crystal  space group  method  remark  net moment [μB/atom]
EuCuBeSi2  P4/nmm  DFT-PBE  -  0.00
KTl2AlF6  Fm-3m  DFT (r2SCAN)  -  0.00
Cs2SmSc2SbO8  P-1  DFT (r2SCAN)  4f moments left out  0.00
NaAg4As2  R-3m  DFT (r2SCAN)  -  0.00
AcGa2Si2  I4/mmm  DFT (r2SCAN)  -  0.00
Cs2SiH6  Fm-3m  DFT (r2SCAN)  -  0.00
TlCuMn2Te3  Cmme  r2SCAN+rVV10  -  0.00
RbPbF3  Pnma  DFT (r2SCAN)  -  0.00
YCuBi2  P4/nmm  DFT (r2SCAN)  -  0.00
LaSb  P63/mmc  DFT-PBE  -  0.00
Li2TaSbO6  P2/c  DFT (r2SCAN)  -  0.00
Ac2NiCoO6  P21/c  r2SCAN+U  -  0.50
Sr3P2S8  Cm  r2SCAN+rVV10  -  0.00
Cs6AlSb3  P63/m  DFT-PBE  -  0.00
CeNi2Al5  Immm  DFT-PBE  -  0.00
Pb2SiO3(TeO3)  Pmc21  DFT (r2SCAN)  -  0.00
TeI6  P21/m  r2SCAN+rVV10  -  0.00
SnVO(PO4)  P-1  DFT (r2SCAN)  -  0.25
NdSmO3  Ibca  DFT (r2SCAN)  4f moments left out  0.00
AsF5  P63/mmc  r2SCAN+D4  -  0.00
KSnBr3  P213  DFT (r2SCAN)  -  0.00
Fe2VO5  P4122  r2SCAN+U  -  0.00
Cs2PdI6  Fm-3m  r2SCAN+rVV10  -  0.00
RaMn2Bi2  P-3m1  DFT (r2SCAN)  -  0.00
ThMn2Co3  P6/mmm  DFT (r2SCAN)  -  1.73
MnPtSe3  R-3  r2SCAN+rVV10  -  0.00
LiBH4  R3m  DFT (r2SCAN)  -  0.00
Pb2BiO2(AsO4)  Cmc21  DFT (r2SCAN)  -  0.00
Cs3Bi3O8  P-3m1  r2SCAN+D3  -  0.00
Tl2BiSbO4  C2  r2SCAN+rVV10  -  0.00
eta-AuSn4  Ccce  DFT (r2SCAN)  -  0.00
KMoF5  P4/mmm  DFT-PBE  -  0.00